First-principles data

When Bi2NiO2F4 in I4/mmm is calculated with DFT (r2SCAN), the theoretical density is 8.35 g/cc, the energy above the convex hull of competing phases is 36 meV/atom and the cohesive energy E_c is 4.09 eV per atom. We ran r2SCAN+rVV10 on MnRuO3 in P-1 and found that its theoretical density is 6.58 g/cc, its energy above the convex hull of competing phases is 76 meV/atom and its cohesive energy E_c is 5.29 eV per atom.